Calculations on RuAuAl2 (P4/mmm) with r²SCAN yield a resistivity–mean free path product along the worst axis of 26.3 ×10⁻¹⁶ Ω m².
With r²SCAN+rVV10, we obtain for NiIr₂Se₅ (Cmcm) a resistivity–mean free path product along the worst axis of 374 ×10⁻¹⁶ Ω m².
Calculations on CaZn₅Ga₂ (Immm) with r²SCAN yield a resistivity–mean free path product along the worst axis of 17.1 ×10⁻¹⁶ Ω m².
With r²SCAN, we obtain for MgAg₂Ga₂ (C2/m) a resistivity–mean free path product along the worst axis of 13.5 ×10⁻¹⁶ Ω m².
With r²SCAN, we obtain for Gd₂In (P6₃/mmc) a resistivity–mean free path product along the worst axis of 25.1 ×10⁻¹⁶ Ω m² and a degree of spin polarization of the current of 33 %.
With r²SCAN, we obtain for MgNi₅Ga₄ (P4/mmm) a resistivity–mean free path product along the worst axis of 11.4 ×10⁻¹⁶ Ω m².
Calculations on Ti₇P₄ (C2/m) with r²SCAN yield a resistivity–mean free path product along the worst axis of 43.5 ×10⁻¹⁶ Ω m² and a degree of spin polarization of the current of -3 %.
With r²SCAN, we obtain for CeMgPd (P6̄2m) a resistivity–mean free path product along the worst axis of 23.7 ×10⁻¹⁶ Ω m² and a degree of spin polarization of the current of -9 %.
With r²SCAN, we obtain for Cu₃Ag (R3̄m) a resistivity–mean free path product along the worst axis of 8.61 ×10⁻¹⁶ Ω m².
With r²SCAN, we obtain for BaCaZn (I4mm) a resistivity–mean free path product along the worst axis of 31.9 ×10⁻¹⁶ Ω m² and a degree of spin polarization of the current of 3 %.
With r²SCAN+rVV10, we obtain for La₄SnBi₂ (I4̄2d) a resistivity–mean free path product along the worst axis of 54.6 ×10⁻¹⁶ Ω m² and a degree of spin polarization of the current of 63 %.
With r²SCAN, we obtain for LaAuZn₂Ga (Imm2) a resistivity–mean free path product along the worst axis of 12.7 ×10⁻¹⁶ Ω m².